Computed values

Zn4O3S (#121), -0.8% [110] uniaxial strain
functional: r²SCAN
hole conductivity effective mass (directional harmonic mean): 0.542 m0
strain energy Es: 0.284 meV per atom
σ_uniaxial (tensile > 0): -0.840 GPa

AgTlBr2Cl2 (Cm)
functional: HSE06+D3
remark: doubtful
hole conductivity effective mass (directional harmonic mean): 1.425 m0

SbAlO3 (#8), fixed SbGaO3 cell
functional: OFR2
hole conductivity effective mass (directional harmonic mean): 1.425 m0

InAl3SbAs3 (P3m1)
functional: TASK
hole conductivity effective mass (directional harmonic mean): 0.291 m0

Sn2GeSi5 (Cmm2)
functional: r²SCAN
hole conductivity effective mass (directional harmonic mean): 0.160 m0

Cd2Zn2HgSTe4 (#1), P1 ordering, 56% unlike pairs
functional: PBEsol
hole conductivity effective mass (directional harmonic mean): 0.141 m0
energy relative to the C2 ordering: 3.756 meV per atom

Zn2MgK3P3O12 (#5)
functional: PBEsol
remark: doubtful
hole conductivity effective mass (directional harmonic mean): 5.639 m0

KHSO3 (#2)
functional: LDA
remark: doubtful
hole conductivity effective mass (directional harmonic mean): 3.422 m0

GeSi7 (#8), (010) in-plane biaxial strain of +1.6%, no out-of-plane cell relaxation
functional: PBEsol
hole conductivity effective mass (directional harmonic mean): 0.197 m0
strain energy Es: 7.050 meV per atom
⟨σ∥⟩ (tension positive): 3.364 GPa

C7H6N4Te (#2)
functional: r²SCAN+D3(BJ)
remark: doubtful: the cell isn't fully relaxed
hole conductivity effective mass (directional harmonic mean): 2.735 m0

BiTaNa2O6 (#146)
functional: SOGGA
hole conductivity effective mass (directional harmonic mean): 3.719 m0

V2O5 (#55), strained +3% in shear between [010] and [001]
functional: r²SCAN
remark: doubtful
hole conductivity effective mass (directional harmonic mean): 2.317 m0

NbAlCa2O6 (#225)
functional: vdW-DF2
hole conductivity effective mass (directional harmonic mean): 1.220 m0
G_Hill: 95.88 GPa
VRH Young's modulus: 241.2 GPa
single-crystal elastic constant C11: 288.2 GPa
single-crystal elastic constant C12: 105.0 GPa

1T-Lu2CCl2 (#164)
functional: PBEsol+U+SOC
hole conductivity effective mass (directional harmonic mean): 0.923 m0

orthorhombic AlKO2
functional: r²SCAN+rVV10
remark: doubtful
hole conductivity effective mass (directional harmonic mean): 3.607 m0

TlNa2PSe4 (#121)
functional: optPBE-vdW
remark: doubtful
hole conductivity effective mass (directional harmonic mean): 1.538 m0

Hf2InYO7 (#74)
functional: r²SCAN
remark: doubtful: two programs disagree under PBEsol
hole conductivity effective mass (directional harmonic mean): 1.238 m0

Sr3N2 (#12), ε = +3% along [100], all other strain components zero
functional: PBEsol
hole conductivity effective mass (directional harmonic mean): 1.435 m0
strain energy Es: 3.663 meV per atom
σ_uniaxial (tensile > 0): 1.835 GPa

YbLiTe2 (#74)
functional: TASK
hole conductivity effective mass (directional harmonic mean): 0.426 m0

CFN (#129)
functional: r²SCAN+rVV10
remark: doubtful
hole conductivity effective mass (directional harmonic mean): 2.495 m0

hexagonal SrNiO3 (P63/mmc), +2.4% biaxial strain in the (11-20) plane, other dimensions held
functional: r²SCAN+SOC
remark: doubtful
hole conductivity effective mass (directional harmonic mean): 3.940 m0

Ti2Au2AlTl (P-4m2)
functional: r²SCAN+rVV10
hole conductivity effective mass (directional harmonic mean): 0.927 m0

ScOI (#12)
functional: rVV10
hole conductivity effective mass (directional harmonic mean): 0.713 m0

SnPb2S2Te (#164)
functional: TASK
hole conductivity effective mass (directional harmonic mean): 0.135 m0